Calculated properties

Q: What does r²SCAN give for the (110) surface of LaTa2O6 in C2/m?
A: The specific surface energy is 1.0 J/m2.

Q: What does r²SCAN+rVV10 give for Cs2Rb3Na2Ag8V5O20 in I222?
A: The total magnetic moment per atom is 0.0 Bohr magnetons per atom.